DFT results

Compound  Space group  Theory  Remark  Result
GaMg₃Mn₂  Fd3̄m  DFT-r2SCAN  -  mean atomic volume 18 Å³/atom
C₈H₈Br₂F₂  P2₁/c  r²SCAN+rVV10  -  elastic stiffness constant C44 9.7 GPa; elastic stiffness constant C55 8.7 GPa; elastic stiffness constant C66 9.1 GPa; elastic stiffness constant C15 0.4 GPa; elastic stiffness constant C25 -0.4 GPa; elastic stiffness constant C35 0.7 GPa
Ga₃La₄Mg  P4/mmm  DFT-r2SCAN  -  5d-projected local density of states at the Fermi level per eV per lanthanum atom 0.99; 4f-projected local density of states at the Fermi level per eV per lanthanum atom 0.11; 4s-projected local density of states at the Fermi level per eV per gallium atom 0.036; 4p-projected local density of states at the Fermi level per eV per gallium atom 0.38
Br₅FeRb₃  Ibam  r²SCAN+U+rVV10  -  hole effective mass along b 30 m₀; hole mass parallel to the c-axis 47 m₀
Cl₂H₂I  C2/c  r²SCAN+rVV10  -  spectral width of the indefinite-permittivity range 1.59 eV; mean imaginary part of the interband dielectric function from 800 to 2500 nm 0.02
B₄TaV  P6/mmm  DFT-r2SCAN  -  compression modulus 277 GPa
Ir₂Nb₃Pd  P4/mmm  DFT-r2SCAN  -  4d-projected local density of states at the Fermi level per eV per niobium atom 1.01; 5d-projected local density of states at the Fermi level per eV per iridium atom 0.45; 4d-projected local density of states at the Fermi level per eV per palladium atom 0.23
Au₃Ga₂Mg₂  C2/m  DFT-r2SCAN  -  shortest Au–Ga distance 2.62 Å; shortest Mg–Au distance 2.72 Å
Ba₂EuNpO₆  P2₁/c  DFT-r2SCAN  -  calculated E_g^SOC 0.00 eV
Ga₁₂La₂Rh  P4/nbm  DFT-r2SCAN  -  per-atom electron population of the occupied La(5d) states 2.2; occupied La 5d band center relative to the Fermi level -2.63 eV; per-atom electron population of the occupied La(4f) states 0.2; occupied La 4f band center relative to the Fermi level -1.57 eV; per-atom electron population of the occupied Rh(4d) states 8.4; occupied Rh 4d band center relative to the Fermi level -2.76 eV
Ba₆CuIn₂N  C2/m  DFT-r2SCAN  -  plasma energy 1.82 eV; square root of the mean-square Fermi velocity 2.94 ×10⁵ m/s; resistivity–mean free path product (ρλ) 46.6 ×10⁻¹⁶ Ω m²; minimum plasma energy ħω_p 1.66 eV; maximum Drude plasma frequency 1.90 eV; product of bulk resistivity and mean free path (ρ_0λ) along the optimal axis 42.2 ×10⁻¹⁶ Ω m²
Cm2SeF4  R-3m  DFT-r2SCAN  -  average Bader volume of Cm 16.9 Å^3; mean Bader atomic volume of selenium 30.3 Å^3; mean Bader atomic volume of fluorine 11.4 Å^3
BaPd₂Sn  P6₃/mmc  DFT-r2SCAN  -  E_form -0.7 eV atom⁻¹
Co₅MgNiO₁₂  P1  r²SCAN+U+rVV10  -  in-plane electron mass 11 m₀; electron density-of-states effective mass 10 m₀; 300 K effective density of conduction-band states N_C 8.2e+20 per cm³; energy difference from the first conduction band to the next with the same spin 0.08 eV; hole effective mass 11 m₀; in-plane hole mass 7.3 m₀
CoSbTe₃  Pnma  DFT-HSE06  -  calculated smallest direct gap 0.61 eV; calculated E_g^SOC 0.13 eV; calculated E_g^dir (with SOC) 0.51 eV
LaSr₈  I4/mmm  DFT-r2SCAN  -  NN Sr–Sr separation 4.05 Å; shortest Sr–La distance 4.11 Å
CuAu4Zn2Ge  R-3m  DFT-r2SCAN  -  3d-projected local density of states at the Fermi level per eV per copper atom 0.091; 5d-projected local density of states at the Fermi level per eV per gold atom 0.070; 3d-projected local density of states at the Fermi level per eV per zinc atom 0.005; 4s-projected local density of states at the Fermi level per eV per germanium atom 0.10; 4p-projected local density of states at the Fermi level per eV per germanium atom 0.37
Ga₄In₃Zn₂  C2/m  DFT-r2SCAN  -  E_form 0.1 eV atom⁻¹
AgNSr₂  Cmcm  DFT-r2SCAN  -  elastic stiffness constant C11 80.5 GPa; elastic stiffness constant C12 23.2 GPa; elastic stiffness constant C13 25.2 GPa; elastic stiffness constant C22 71.5 GPa; elastic stiffness constant C23 28.6 GPa; elastic stiffness constant C33 90.0 GPa
CoCuNiSi  F4̄3m  DFT-r2SCAN  -  unscreened Drude plasma energy 5.02 eV; lowest plasmon excitation energy 18.65 eV; plasmonic quality factor −ε_1/ε_2 at 633 nm 0.49; α_s (opaque sample) 40 %; light transmittance τ_v of a 10 nm layer 32 %; mean imaginary part of the interband dielectric function from 800 to 2500 nm 28
AgZnIn2  R-3m  DFT-r2SCAN  -  product of resistivity and electron mean free path along the least favourable axis 13.8 ×10⁻¹⁶ Ω m²
Ba₄Ga₃Si₂₀ clathrate  -  DFT-r2SCAN  -  per-atom electron population of the occupied Ba(5p) states 6.0; occupied Ba 5p band center relative to the Fermi level -14.74 eV; per-atom electron population of the occupied Ga(4s) states 1.1; occupied Ga 4s band center relative to the Fermi level -7.94 eV; per-atom electron population of the occupied Ga(4p) states 2.3; occupied Ga 4p band center relative to the Fermi level -4.52 eV
O₅Pr₂Ti  Pnma  r²SCAN shifted to the HSE06 gap  4f levels left out  direct optical absorption onset E_onset at 1 μm⁻¹ 5.30 eV; calculated absorption onset relative to the band gap 0.14 eV; direct optical absorption onset E_onset at 10 μm⁻¹ 5.49 eV; direct contribution to the absorption coefficient at 589 nm 0.00 per μm; photovoltaic efficiency limit of a 0.5 μm film from direct optical transitions 0.0 %
Ca₆SeTe₅  C2/m  r²SCAN+rVV10  -  compression modulus 43 GPa
Cl₆CrPb₂  P2₁/c  r²SCAN+U+rVV10  -  mean atomic volume 24 Å³/atom
TmMn2  P63/mmc  DFT-r2SCAN  -  mean atomic volume 19 Å³/atom
Br₈KLiNp₂  P1̄  r²SCAN+rVV10  -  calculated VBM–CBM gap 1.7 eV
CMn₃Nb₃  I4₁md  DFT-r2SCAN  -  mean atomic volume 14 Å³/atom
N₂SbU₂  I4/mmm  DFT-r2SCAN  -  unscreened Drude plasma energy 1.40 eV; lowest plasmon excitation energy 16.63 eV; α_s (opaque sample) 56 %; light transmittance τ_v of a 10 nm layer 29 %; mean imaginary part of the interband dielectric function from 800 to 2500 nm 16
YAu8Al4  I4/mmm  DFT-r2SCAN  -  volume-normalized absorption cross section of a small nanosphere in water (400–700 nm) 19 μm²/μm³; volume-normalized absorption cross section of a small nanosphere in water (700–1350 nm) 3.6 μm²/μm³
Ac₂InO₆Sc  P2₁/c  r²SCAN with spin–orbit coupling  -  hole-band spin splitting 0.00 meV; k-linear spin-splitting coefficient of the valence band 0.00 eV Å; CB spin splitting 0.00 meV; spin-splitting coefficient α_CB 0.00 eV Å
Cs₂Np₃O₁₄Se₂  P1̄  r²SCAN+U  -  E_form -2.3 eV atom⁻¹